Relaxed structures from a DFT study of these cases:
- an O vacancy with added 2 H near the interface of amorphous Al2O3 on amorphous SiO2
- an O vacancy near the interface of amorphous Al2O3 on amorphous SiO2

They can include metastable forms and reference structures, such as a clean host or a free molecule. Learned potentials proposed many of the starting structures, and made any amorphous part.

A periodic cell (Al52H2O147Si35), relaxed in r2SCAN:
236
Lattice="11 0 0 0 11 0 0 0 24.3453" pbc="T T T"
Al 2.37 8.456 0.023
Al 5.345 1.009 0.126
Al 2.465 2.894 0.12
O 2.874 6.326 0.199
Si 7.109 7.398 0.25
O 1.001 1.954 0.37
O 4.175 8.717 0.351
O 4.029 2.129 0.494
Si 8.883 5.147 0.454
Al 5.984 4.787 0.585
O 2.374 10.323 0.589
Al 0.855 0.22 0.765
Al 10.487 2.812 0.888
O 9.421 1.533 1.229
O 7.633 4.343 1.173
O 6.043 6.524 1.171
Al 9.843 7.747 1.215
O 8.088 8.308 1.224
Al 3.83 10.024 1.606
O 5.142 0.195 1.732
O 9.525 6.041 1.693
O 1.838 8.017 1.657
O 2.588 3.664 1.754
Al 2.353 6.342 1.917
O 5.401 4.054 2.048
Al 4.125 2.918 2.173
O 10.876 3.559 2.444
O 0.609 10.868 2.517
Al 8.482 1.289 2.621
O 10.514 8.506 2.59
Al 7.42 9.094 2.8
O 7.497 10.836 2.817
Al 5.393 6.784 2.903
O 5.813 8.46 2.913
Al 1.248 9.186 2.866
Al 7.079 4.106 3.027
O 1.165 5.561 2.954
O 7.043 2.267 3.129
Al 10.26 5.144 3.069
Al 1.497 3.717 3.182
O 3.643 6.479 3.171
O 3.046 9.863 3.166
Al 5.893 0.852 3.28
O 4.345 1.954 3.628
O 8.697 4.404 3.734
Al 0.276 0.855 3.936
O 6.241 5.563 3.9
O 9.587 1.408 4.016
O 1.53 2.064 4
O 8.408 8.353 4.043
Al 10.204 7.949 4.31
O 2.789 4.087 4.378
O 10.207 6.214 4.474
O 0.973 8.521 4.488
O 5.508 10.756 4.643
Al 3.819 10.257 4.69
Al 2.965 5.782 4.757
Al 3.089 2.349 4.992
O 0.227 10.854 5.442
Al 9.367 2.372 5.493
Al 9.112 5.112 5.457
O 2.963 0.531 5.587
O 10.656 3.566 5.608
O 3.488 8.78 5.617
Al 6.129 5.876 5.734
Al 7.743 8.12 5.679
O 4.288 5.798 5.876
O 7.894 6.34 5.851
O 6 7.714 5.994
Al 1.814 8.323 5.98
O 8.275 3.591 6.133
O 1.868 6.567 6.12
O 7.945 9.913 6.093
O 9.917 8.38 6.168
Al 6.473 10.907 6.178
Al 9.661 10.356 6.435
O 6.545 1.55 6.468
Al 1.569 0.151 6.574
O 9.502 1.149 6.742
O 3.318 3 6.681
O 5.917 4.388 6.817
Al 4.667 8.432 6.875
Al 6.973 3.045 7.125
O 9.942 5.545 7.114
Al 4.217 4.527 7.25
O 5.542 9.911 7.223
Al 10.687 3.983 7.321
O 1.636 9.527 7.351
Al 9.999 7.218 7.544
O 1.203 1.409 7.727
O 1.332 4.254 7.8
Al 1.784 5.939 7.838
H 6.753 6.118 8.091
O 10.026 10.344 8.21
Al 2.367 2.825 8.28
Al 10.471 1.176 8.356
O 3.454 5.843 8.36
O 0.546 7.118 8.442
O 9.957 2.907 8.54
O 3.926 8.713 8.506
O 8.757 7.902 8.627
O 7.104 3.055 8.917
O 4.103 3.569 8.941
Al 2.39 9.396 9.012
Al 5.641 9.629 8.977
Al 8.792 9.592 9.244
O 7.273 10.461 9.176
Al 7.46 6.813 9.286
H 8.522 5.036 9.441
O 5.006 0.182 9.631
Al 8.781 3.402 9.809
Al 5.66 3.658 9.777
O 6.156 8.073 9.754
O 1.782 2.733 9.98
O 2.436 10.873 9.97
O 10.879 0.883 10.203
Al 3.589 5.354 10.185
O 1.644 5.495 10.219
Al 0.655 6.954 10.243
Al 6.642 0.775 10.306
O 5.491 5.288 10.394
O 1.844 8.291 10.365
O 8.388 1.489 10.547
Al 1.589 1.227 10.868
O 9.229 9.949 10.876
O 10.134 3.897 11.047
Si 9.576 0.476 11.134
O 5.866 2.437 11.07
O 7.674 6.699 11.072
O 3.928 6.902 11.146
O 10.233 7.259 11.107
Al 4.044 10.861 11.069
Al 5.781 7.028 11.238
Al 1.248 3.96 11.269
O 3.233 4.161 11.646
Si 2.898 8.046 11.66
O 5.928 10.969 11.807
O 3.701 9.373 11.891
O 3.131 1.032 12.033
O 7.806 3.82 11.956
Si 8.952 7.047 12.047
O 0.905 2.24 12.315
Si 9.347 4.247 12.445
Si 6.494 3.021 12.49
O 9.866 0.734 12.692
O 0.876 4.945 12.698
O 1.951 7.42 12.796
O 5.963 7.771 12.822
O 9.214 5.742 12.976
O 8.541 8.21 13.082
O 5.405 4.007 13.175
Si 3.76 4.09 13.193
Si 6.173 0.285 13.38
O 6.915 1.753 13.409
Si 10.695 1.948 13.389
O 9.765 3.243 13.613
Si 1.665 6.004 13.589
Si 3.316 1.164 13.664
Si 7.074 8.433 13.772
O 3.262 2.748 13.979
O 3.136 5.366 13.986
O 6.947 10.055 14.039
O 4.735 0.52 14.074
O 2.224 0.28 14.444
O 0.735 6.42 14.822
O 0.047 1.518 14.89
O 7.051 7.779 15.252
Si 1.132 0.574 15.604
Si -0.001 6.516 16.233
O 0.471 10.236 16.172
O 9.818 5.422 16.447
O 10.328 7.974 16.468
O 1.837 1.353 16.802
Si 6.88 7.865 16.847
O 5.409 7.317 17.249
O 1.143 6.293 17.339
Si 10.732 9.313 17.272
O 7.118 9.435 17.311
O 7.812 6.741 17.549
O 8.15 1.221 17.583
O 1.719 3.751 17.706
Si 8.847 5.526 17.753
O 3.191 8.314 17.928
O 8.175 4.034 17.951
O 9.494 10.058 17.967
Si 1.873 2.219 18.141
Si 7.993 10.62 18.052
Si 1.879 5.242 18.294
O 3.439 5.69 18.296
Si 4.229 7.12 18.301
O 0.681 8.936 18.512
Si 8.004 2.54 18.584
O 3.304 1.986 18.866
O 9.756 6.049 18.996
Si 2.193 8.969 19.012
O 0.751 1.689 19.213
O 6.519 2.292 19.225
O 2.615 10.489 19.255
O 7.33 10.787 19.539
O 1.132 5.228 19.742
O 9.057 2.448 19.84
Si 3.336 0.756 19.922
O 4.736 7.279 19.852
Si 6.346 0.946 20.136
O 4.848 0.372 20.202
Si 10.68 5.733 20.289
O 2.34 8.086 20.36
Si 0.801 1.367 20.821
O 9.746 4.7 21.099
Si 3.678 7.512 21.067
O 2.39 1.189 21.196
Si 9.59 3.129 21.227
O 10.967 0.084 21.321
O 10.982 6.854 21.374
O 6.63 1.336 21.648
O 0.081 2.59 21.587
O 3.386 6.187 21.926
O 4.287 8.639 22.052
O 9.876 8.961 22.165
O 8.567 2.836 22.44
Si 10.993 7.866 22.615
Si 10.084 10.5 22.57
O 8.662 0.233 22.758
Si 7.704 1.524 22.823
O 1.496 8.383 22.912
O 2.474 4.06 23.235
Si 3.424 5.35 23.306
Si 5.053 9.149 23.345
O 5.147 10.719 23.367
O 6.452 8.341 23.501
O 4.953 4.881 23.595
O 8 6.216 23.898
O 10.805 10.487 24.002
O 10.498 7.313 24.054
O 6.858 1.768 24.175
O 9.991 4.171 24.254

A periodic cell (Al52H2O147Si35, charge +2), relaxed in r2SCAN:
236
Lattice="11 0 0 0 11 0 0 0 24.3453" pbc="T T T"
Al 2.392 8.413 0.003
Al 5.358 1.02 0.089
Al 2.482 2.899 0.095
O 2.892 6.341 0.184
Si 7.144 7.433 0.203
O 4.193 8.722 0.328
O 1.025 1.956 0.369
Si 8.934 5.19 0.434
O 4.052 2.147 0.476
Al 6.024 4.806 0.539
O 2.362 10.312 0.571
Al 0.851 0.217 0.735
Al 10.517 2.833 0.863
O 6.069 6.555 1.121
O 9.461 1.548 1.211
O 7.676 4.375 1.151
Al 9.877 7.772 1.189
O 8.113 8.327 1.21
Al 3.827 10.049 1.548
O 5.15 0.206 1.712
O 2.615 3.683 1.745
O 9.539 6.071 1.708
O 1.871 8.01 1.662
Al 2.373 6.332 1.901
O 5.443 4.085 2.025
Al 4.164 2.942 2.131
O 10.893 3.572 2.442
O 0.628 10.874 2.507
Al 8.5 1.297 2.577
O 10.54 8.515 2.582
Al 5.417 6.806 2.814
Al 7.447 9.106 2.776
Al 1.279 9.197 2.842
O 7.511 10.852 2.797
Al 7.132 4.124 2.965
O 1.194 5.569 2.969
O 5.846 8.468 2.961
O 7.076 2.287 3.123
Al 10.299 5.171 3.061
O 3.08 9.881 3.139
Al 5.922 0.869 3.227
Al 1.517 3.717 3.16
O 3.684 6.463 3.163
O 4.368 1.983 3.603
O 8.733 4.411 3.746
O 6.311 5.625 3.838
Al 0.284 0.867 3.901
O 9.596 1.426 3.994
O 1.528 2.076 4.026
O 8.431 8.402 4.055
Al 10.225 7.975 4.285
O 2.78 4.073 4.391
O 10.232 6.241 4.494
O 0.995 8.546 4.493
Al 3.866 10.303 4.635
Al 3.037 5.748 4.729
O 5.549 10.851 4.668
Al 3.122 2.358 4.967
Al 9.36 2.444 5.417
Al 9.136 5.138 5.449
O 0.228 10.883 5.434
O 3.001 0.548 5.571
O 10.606 3.664 5.628
Al 6.173 5.987 5.599
O 3.561 8.824 5.592
Al 7.81 8.194 5.702
O 4.424 5.59 5.804
O 7.913 6.378 5.867
Al 1.895 8.334 5.94
O 8.198 3.613 6.082
O 2.014 6.582 6.124
O 6.04 7.73 6.13
O 7.942 10.008 6.102
Al 6.471 0.017 6.21
O 9.876 8.409 6.166
Al 9.666 10.433 6.379
Al 1.6 0.149 6.53
O 9.495 1.233 6.701
O 6.43 1.624 6.728
O 3.432 3.011 6.694
Al 4.695 8.552 6.889
O 6.118 4.66 7.179
O 9.892 5.559 7.204
Al 7.082 3.067 7.251
Al 10.719 4.03 7.338
Al 4.272 4.536 7.3
O 1.673 9.528 7.325
O 5.587 9.992 7.269
Al 10.043 7.256 7.535
O 1.249 1.428 7.682
O 1.384 4.269 7.766
Al 1.856 5.958 7.846
H 6.653 5.234 7.859
Al 2.418 2.822 8.243
O 10.056 10.42 8.159
Al 10.534 1.202 8.284
O 3.542 5.867 8.345
O 0.587 7.116 8.434
O 9.977 2.915 8.537
H 7.519 5.746 8.505
O 3.952 8.767 8.515
O 8.802 8.009 8.604
O 7.246 3.245 9.046
O 4.206 3.588 8.973
Al 2.393 9.409 9.008
Al 5.634 9.666 9.009
Al 8.861 9.688 9.225
O 7.284 10.444 9.303
Al 7.54 7.052 9.368
O 5.015 0.18 9.726
O 6.131 8.039 9.715
O 1.861 2.746 9.944
Al 8.836 3.055 9.88
Al 5.701 3.644 9.925
O 2.432 10.876 9.977
O 10.887 0.948 10.17
Al 3.652 5.385 10.187
O 1.732 5.491 10.167
Al 0.701 6.938 10.257
O 5.528 5.3 10.441
O 1.879 8.283 10.353
Al 6.618 0.692 10.484
O 8.405 1.43 10.645
Al 1.61 1.253 10.848
O 9.745 4.08 10.947
O 9.36 9.93 10.857
O 7.746 6.709 11.067
O 10.266 7.273 11.092
Al 4.01 10.846 11.133
Si 9.676 0.443 11.176
O 5.909 2.397 11.169
O 3.955 6.912 11.162
Al 1.469 3.97 11.287
Al 5.804 6.985 11.286
O 3.282 4.158 11.689
Si 2.9 8.039 11.679
O 3.69 9.362 11.944
O 5.886 10.916 11.928
O 3.082 1.022 12.068
Si 9.01 7.105 12.08
O 0.89 2.356 12.21
O 7.605 3.937 12.247
Si 9.178 4.324 12.466
O 0.849 4.988 12.581
O 10.007 0.729 12.707
Si 6.416 2.971 12.678
O 1.925 7.407 12.776
O 6.01 7.728 12.845
O 9.225 5.814 13.021
O 8.551 8.291 13.061
O 5.282 3.892 13.35
Si 3.666 4.049 13.3
Si 10.746 2.037 13.368
Si 6.109 0.234 13.512
O 6.888 1.681 13.525
O 9.75 3.275 13.517
Si 1.579 6.006 13.579
Si 3.224 1.123 13.72
Si 7.098 8.4 13.831
O 3.083 2.708 14.014
O 3.023 5.339 14.028
O 4.657 0.527 14.145
O 6.879 10.002 14.148
O 2.123 0.207 14.436
O 0.609 6.411 14.766
O 0.13 1.687 14.871
O 7.13 7.709 15.279
Si 1.064 0.596 15.618
O 0.247 10.334 16.14
Si 10.945 6.506 16.228
O 9.759 5.422 16.437
O 10.312 7.978 16.46
O 1.852 1.289 16.813
Si 6.88 7.827 16.878
O 5.393 7.271 17.194
O 1.13 6.241 17.274
Si 10.675 9.324 17.276
O 7.084 9.404 17.326
O 8.143 1.174 17.615
O 7.788 6.714 17.617
O 1.682 3.702 17.684
Si 8.827 5.494 17.776
O 3.182 8.268 17.878
O 8.177 3.995 17.961
Si 1.861 2.179 18.149
O 9.441 9.978 18.06
Si 7.955 10.58 18.1
O 3.427 5.644 18.235
Si 1.866 5.202 18.251
Si 4.215 7.074 18.254
O 0.713 8.977 18.443
Si 7.999 2.506 18.606
O 3.288 1.985 18.889
O 9.77 6.013 18.991
Si 2.216 8.965 18.964
O 0.735 1.627 19.204
O 6.511 2.275 19.239
O 2.681 10.472 19.198
O 7.287 10.761 19.579
O 1.147 5.215 19.712
O 4.722 7.242 19.805
Si 3.335 0.739 19.929
O 9.047 2.419 19.868
Si 6.334 0.948 20.173
O 4.837 0.388 20.273
Si 10.7 5.705 20.28
O 2.343 8.097 20.327
Si 0.782 1.313 20.815
Si 3.679 7.507 21.023
O 9.774 4.676 21.107
O 2.363 1.116 21.197
Si 9.611 3.105 21.238
O 10.928 0.047 21.331
O 0.006 6.834 21.36
O 0.101 2.557 21.581
O 6.642 1.369 21.676
O 3.381 6.196 21.905
O 4.308 8.623 22.017
O 9.857 8.914 22.197
O 8.625 2.809 22.486
Si 0.007 7.836 22.603
Si 10.057 10.46 22.58
O 8.635 0.188 22.782
Si 7.727 1.514 22.842
O 1.501 8.378 22.902
O 2.478 4.076 23.227
Si 3.434 5.36 23.277
Si 5.059 9.158 23.305
O 5.121 10.73 23.347
O 6.479 8.386 23.475
O 4.962 4.891 23.578
O 8.034 6.241 23.876
O 10.776 10.455 24.021
O 10.538 7.264 24.055
O 6.887 1.763 24.206
O 10.047 4.212 24.255

A periodic cell (Al52H2O147Si35, charge +2), relaxed in r2SCAN:
236
Lattice="11 0 0 0 11 0 0 0 24.3453" pbc="T T T"
Al 2.381 8.396 0.005
Al 5.361 1.008 0.108
Al 2.5 2.896 0.1
O 2.872 6.33 0.165
Si 7.142 7.425 0.217
O 4.186 8.693 0.337
O 1.044 1.953 0.389
Si 8.943 5.184 0.436
O 4.059 2.14 0.51
Al 6.034 4.802 0.554
O 2.369 10.29 0.588
Al 0.868 0.21 0.747
Al 10.531 2.831 0.866
O 6.078 6.547 1.143
O 9.476 1.557 1.246
O 7.69 4.375 1.168
Al 9.878 7.782 1.189
O 8.11 8.317 1.226
Al 3.841 10.022 1.56
O 5.168 0.176 1.722
O 2.625 3.718 1.736
O 9.576 6.068 1.701
O 1.823 7.974 1.654
Al 2.386 6.307 1.888
O 5.459 4.085 2.046
Al 4.166 2.958 2.156
O 10.934 3.612 2.422
O 0.637 10.857 2.514
Al 8.512 1.284 2.606
O 10.509 8.523 2.603
Al 5.418 6.794 2.838
Al 7.441 9.083 2.795
Al 1.276 9.177 2.845
O 7.534 10.829 2.828
Al 7.14 4.108 2.98
O 5.834 8.463 2.971
O 7.083 2.27 3.134
Al 10.309 5.173 3.06
O 1.264 5.58 3.09
O 3.688 6.456 3.124
O 3.083 9.838 3.144
Al 5.923 0.854 3.239
Al 1.541 3.694 3.171
O 4.376 1.959 3.599
O 8.749 4.401 3.74
Al 0.295 0.841 3.913
O 6.324 5.619 3.877
O 9.614 1.42 4.018
O 1.531 2.061 4.024
O 8.387 8.306 4.077
Al 10.216 7.963 4.299
O 2.836 4.039 4.366
O 10.207 6.229 4.498
O 0.986 8.531 4.495
Al 3.874 10.256 4.645
Al 2.89 5.758 4.658
O 5.549 10.826 4.671
Al 3.135 2.331 4.972
Al 9.223 5.037 5.436
O 0.24 10.855 5.44
Al 9.389 2.396 5.471
O 3.004 0.515 5.561
O 10.632 3.653 5.635
Al 6.024 5.878 5.628
O 3.567 8.776 5.599
Al 7.797 8.23 5.731
O 4.249 5.754 5.783
Al 1.889 8.321 5.947
O 7.914 6.265 5.978
O 8.262 3.592 6.113
O 1.875 6.574 6.125
O 7.958 10.017 6.084
Al 6.469 0.006 6.216
O 6.089 7.658 6.156
O 9.842 8.38 6.169
Al 9.684 10.419 6.405
Al 1.612 0.138 6.541
O 9.544 1.2 6.734
O 6.493 1.603 6.721
O 3.398 2.991 6.679
O 5.977 4.539 6.888
Al 4.702 8.468 6.895
H 7.836 6.079 6.96
Al 6.993 3.142 7.179
Al 4.243 4.55 7.228
O 9.927 5.571 7.2
O 5.604 9.924 7.237
O 1.671 9.515 7.327
Al 10.737 4.021 7.362
Al 10.094 7.272 7.571
O 1.264 1.411 7.694
O 1.397 4.266 7.777
Al 1.85 5.96 7.852
O 10.069 10.385 8.18
Al 10.557 1.182 8.314
Al 2.438 2.822 8.252
H 7.455 5.812 8.322
O 3.538 5.888 8.324
O 10.003 2.903 8.541
O 0.606 7.13 8.47
O 3.95 8.757 8.509
O 8.801 8.003 8.593
O 7.24 3.294 8.982
O 4.181 3.613 8.951
Al 2.394 9.397 9.012
Al 5.629 9.658 8.989
Al 8.846 9.676 9.235
Al 7.517 7.017 9.322
O 7.276 10.45 9.271
O 5.001 0.177 9.69
O 6.136 8.044 9.701
Al 8.812 3.075 9.834
O 1.86 2.735 9.946
Al 5.711 3.68 9.855
O 2.429 10.868 9.974
O 10.887 0.93 10.18
Al 3.658 5.389 10.157
O 1.738 5.487 10.156
Al 0.719 6.936 10.288
Al 6.604 0.71 10.437
O 5.532 5.317 10.415
O 1.888 8.287 10.367
O 8.394 1.446 10.602
Al 1.608 1.245 10.852
O 9.732 4.083 10.917
O 9.319 9.943 10.869
O 7.75 6.701 11.029
O 5.907 2.422 11.109
O 10.267 7.29 11.081
Al 4.012 10.848 11.117
Si 9.65 0.457 11.169
O 3.957 6.912 11.154
Al 1.477 3.967 11.277
Al 5.807 6.989 11.262
O 3.282 4.16 11.678
Si 2.915 8.042 11.684
O 3.705 9.367 11.942
O 5.873 10.937 11.889
O 3.079 1.016 12.063
Si 9.002 7.106 12.053
O 0.886 2.354 12.21
O 7.599 3.95 12.217
Si 9.17 4.329 12.437
Si 6.407 2.982 12.627
O 0.848 4.999 12.559
O 9.971 0.752 12.7
O 1.933 7.41 12.777
O 6.012 7.728 12.823
O 9.221 5.817 12.996
O 8.547 8.29 13.039
O 5.282 3.895 13.324
Si 3.667 4.051 13.284
Si 10.732 2.046 13.359
Si 6.108 0.245 13.475
O 6.883 1.692 13.474
O 9.747 3.293 13.5
Si 1.579 6.006 13.57
Si 3.227 1.126 13.713
Si 7.096 8.408 13.805
O 3.088 2.711 14.005
O 3.019 5.335 14.021
O 4.663 0.53 14.128
O 6.882 10.013 14.105
O 2.129 0.22 14.446
O 0.603 6.408 14.754
O 0.115 1.685 14.861
O 7.122 7.728 15.26
Si 1.056 0.606 15.615
O 0.255 10.333 16.135
Si 10.939 6.512 16.215
O 9.756 5.425 16.432
O 10.303 7.984 16.45
O 1.819 1.306 16.822
Si 6.877 7.842 16.859
O 5.387 7.299 17.182
O 1.127 6.259 17.262
Si 10.674 9.326 17.269
O 7.089 9.418 17.309
O 8.14 1.186 17.614
O 7.777 6.721 17.595
O 1.698 3.726 17.682
Si 8.817 5.504 17.765
O 3.193 8.318 17.893
O 8.168 4.005 17.963
O 9.444 9.99 18.052
Si 7.957 10.589 18.09
Si 1.857 2.203 18.151
Si 1.865 5.229 18.244
O 3.422 5.683 18.234
Si 4.217 7.109 18.251
O 0.706 8.967 18.44
Si 7.993 2.515 18.606
O 3.29 1.986 18.875
O 9.757 6.032 18.981
Si 2.203 8.977 18.98
O 0.735 1.681 19.226
O 6.508 2.277 19.248
O 2.625 10.491 19.253
O 7.284 10.761 19.569
O 1.138 5.239 19.703
O 4.733 7.261 19.803
Si 3.326 0.759 19.937
O 9.043 2.429 19.868
Si 6.327 0.941 20.167
O 4.828 0.383 20.256
Si 10.689 5.725 20.268
O 2.343 8.087 20.329
Si 0.789 1.351 20.833
Si 3.685 7.505 21.02
O 9.77 4.692 21.096
O 2.376 1.181 21.21
Si 9.589 3.125 21.238
O 10.971 0.059 21.341
O 10.986 6.856 21.349
O 0.068 2.564 21.615
O 6.628 1.339 21.68
O 3.398 6.183 21.895
O 4.305 8.615 22.026
O 9.857 8.945 22.193
O 8.57 2.855 22.468
Si 10.996 7.854 22.594
Si 10.079 10.486 22.582
O 8.671 0.241 22.78
Si 7.717 1.534 22.834
O 1.494 8.381 22.902
O 2.497 4.056 23.216
Si 3.441 5.35 23.268
Si 5.051 9.145 23.317
O 5.107 10.718 23.37
O 6.476 8.378 23.491
O 4.966 4.891 23.597
O 8.033 6.234 23.888
O 10.518 7.283 24.044
O 10.784 10.464 24.031
O 6.882 1.763 24.206
O 10.047 4.2 24.249

A periodic cell (Al52H2O147Si35, charge +2), relaxed in r2SCAN:
236
Lattice="11 0 0 0 11 0 0 0 24.3453" pbc="T T T"
Al 2.393 8.417 0.007
Al 5.369 1.034 0.108
Al 2.502 2.919 0.107
O 2.885 6.355 0.179
Si 7.145 7.447 0.239
O 4.194 8.729 0.342
O 1.042 1.982 0.386
O 4.063 2.161 0.509
Si 8.943 5.203 0.462
Al 6.038 4.831 0.574
O 2.365 10.321 0.577
Al 0.862 0.24 0.736
Al 10.533 2.857 0.878
O 9.478 1.575 1.235
O 7.689 4.393 1.188
O 6.081 6.573 1.17
Al 9.883 7.79 1.199
O 8.119 8.341 1.238
Al 3.833 10.067 1.55
O 5.172 0.205 1.723
O 2.626 3.728 1.747
O 9.575 6.085 1.726
O 1.848 8.008 1.658
Al 2.39 6.34 1.903
O 5.456 4.105 2.056
Al 4.17 2.974 2.159
O 10.924 3.622 2.445
O 0.64 10.892 2.504
Al 8.515 1.313 2.598
O 10.527 8.548 2.593
Al 7.461 9.116 2.806
Al 1.284 9.213 2.833
O 7.534 10.862 2.821
Al 5.436 6.808 2.878
Al 7.135 4.136 3.004
O 5.869 8.472 3.022
O 7.088 2.297 3.145
Al 10.308 5.19 3.098
O 1.25 5.6 3.065
O 3.697 6.483 3.143
O 3.092 9.887 3.139
Al 5.934 0.879 3.241
Al 1.541 3.729 3.178
O 4.381 1.982 3.607
O 8.743 4.431 3.764
Al 0.301 0.876 3.905
O 6.316 5.616 3.908
O 9.619 1.448 4.007
O 1.539 2.091 4.032
O 8.432 8.391 4.088
Al 10.234 7.994 4.297
O 2.835 4.071 4.38
O 10.22 6.26 4.528
O 1.004 8.556 4.471
Al 3.884 10.298 4.641
Al 2.958 5.78 4.683
O 5.566 10.863 4.683
Al 3.139 2.361 4.975
Al 9.387 2.447 5.445
O 0.257 10.881 5.426
Al 9.13 5.138 5.47
O 3.019 0.551 5.569
O 10.625 3.69 5.639
O 3.547 8.82 5.589
Al 6.125 5.915 5.695
Al 7.764 8.181 5.713
O 4.311 5.741 5.804
Al 1.873 8.351 5.934
O 7.913 6.373 5.971
O 8.238 3.615 6.107
O 1.912 6.6 6.11
O 7.953 9.982 6.141
Al 6.486 0.013 6.233
O 6.041 7.703 6.182
O 9.943 8.435 6.171
Al 9.693 10.42 6.373
Al 1.621 0.161 6.532
O 9.541 1.217 6.698
O 3.411 3.017 6.695
O 6.508 1.597 6.802
Al 4.669 8.515 6.886
O 6.008 4.579 7.003
Al 7.007 3.15 7.201
Al 4.259 4.57 7.238
O 5.553 9.979 7.243
O 9.878 5.567 7.268
O 1.674 9.539 7.328
Al 10.721 4.037 7.354
Al 10.088 7.276 7.517
O 1.268 1.43 7.69
O 1.383 4.284 7.779
Al 1.849 5.974 7.813
H 7.636 6.014 7.914
O 10.078 10.414 8.158
Al 10.554 1.201 8.279
Al 2.424 2.842 8.25
O 3.521 5.895 8.332
O 0.601 7.133 8.446
O 9.996 2.908 8.537
H 7.29 5.646 8.515
O 3.943 8.765 8.523
O 8.8 8.014 8.576
O 7.268 3.362 9.014
O 4.166 3.633 8.988
Al 2.378 9.401 9.01
Al 5.593 9.683 8.98
Al 8.852 9.721 9.188
O 7.257 10.433 9.274
Al 7.548 7.172 9.412
O 4.99 0.192 9.707
O 6.109 8.053 9.724
Al 8.832 3.062 9.851
Al 5.706 3.671 9.87
O 1.852 2.739 9.95
O 2.419 10.863 9.987
Al 3.638 5.362 10.144
O 10.881 0.937 10.169
O 1.724 5.477 10.182
Al 0.712 6.926 10.257
Al 6.599 0.698 10.45
O 5.549 5.327 10.392
O 1.877 8.278 10.361
O 8.388 1.431 10.598
Al 1.601 1.246 10.85
O 9.323 9.932 10.833
O 9.751 4.068 10.937
O 7.767 6.67 11.033
O 5.913 2.415 11.116
O 10.268 7.27 11.078
Al 3.998 10.839 11.125
Si 9.654 0.444 11.155
O 3.94 6.884 11.158
Al 1.469 3.962 11.291
Al 5.768 6.963 11.28
O 3.284 4.149 11.684
Si 2.9 8.025 11.677
O 3.71 9.342 11.928
O 5.874 10.922 11.898
O 3.078 1.011 12.071
Si 9.025 7.087 12.072
O 0.882 2.337 12.217
O 7.608 3.94 12.223
Si 9.181 4.308 12.454
Si 6.414 2.972 12.636
O 0.851 4.973 12.595
O 9.967 0.729 12.69
O 1.927 7.401 12.78
O 6.024 7.7 12.828
O 9.228 5.799 13.012
O 8.55 8.278 13.035
O 5.287 3.892 13.322
Si 3.67 4.045 13.289
Si 10.729 2.019 13.363
Si 6.109 0.233 13.482
O 6.887 1.68 13.48
O 9.741 3.264 13.514
Si 1.585 5.999 13.583
Si 3.229 1.121 13.72
Si 7.101 8.392 13.813
O 3.095 2.706 14.012
O 3.032 5.335 14.026
O 4.666 0.521 14.134
O 6.883 9.997 14.106
O 2.134 0.21 14.45
O 0.614 6.412 14.767
O 0.107 1.654 14.863
O 7.133 7.719 15.268
Si 1.066 0.596 15.625
Si 10.953 6.514 16.231
O 0.276 10.325 16.16
O 9.771 5.425 16.442
O 10.313 7.983 16.464
O 1.837 1.321 16.81
Si 6.889 7.84 16.87
O 5.4 7.296 17.19
O 1.143 6.263 17.273
Si 10.684 9.321 17.291
O 7.102 9.418 17.312
O 8.155 1.185 17.618
O 7.793 6.722 17.603
O 1.703 3.731 17.686
Si 8.832 5.504 17.776
O 3.197 8.303 17.892
O 8.181 4.006 17.965
Si 1.867 2.207 18.148
O 9.453 9.988 18.067
Si 7.966 10.591 18.1
O 3.438 5.676 18.245
Si 1.879 5.23 18.256
Si 4.229 7.104 18.261
O 0.713 8.959 18.462
Si 8.005 2.516 18.609
O 3.296 1.994 18.878
O 9.772 6.033 18.99
Si 2.218 8.977 18.981
O 0.74 1.67 19.21
O 6.516 2.281 19.239
O 2.652 10.494 19.217
O 7.289 10.767 19.575
O 1.152 5.241 19.713
O 4.746 7.267 19.809
Si 3.334 0.757 19.929
O 9.052 2.433 19.872
Si 6.334 0.952 20.17
O 4.836 0.391 20.26
Si 10.702 5.728 20.28
O 2.363 8.107 20.339
Si 0.789 1.344 20.819
Si 3.703 7.521 21.031
O 9.78 4.694 21.103
O 2.373 1.156 21.199
Si 9.608 3.126 21.242
O 10.945 0.066 21.318
O 0.003 6.857 21.361
O 0.093 2.572 21.598
O 6.636 1.37 21.676
O 3.412 6.205 21.907
O 4.326 8.636 22.03
O 9.864 8.943 22.194
O 8.605 2.843 22.478
Si 0.006 7.86 22.605
Si 10.071 10.489 22.571
O 8.651 0.223 22.771
Si 7.725 1.537 22.837
O 1.502 8.393 22.906
O 2.508 4.082 23.226
Si 3.453 5.374 23.283
Si 5.065 9.17 23.325
O 5.12 10.743 23.368
O 6.484 8.398 23.507
O 4.979 4.918 23.609
O 8.034 6.253 23.911
O 10.789 10.492 24.011
O 10.528 7.293 24.056
O 6.894 1.778 24.207
O 10.046 4.226 24.263
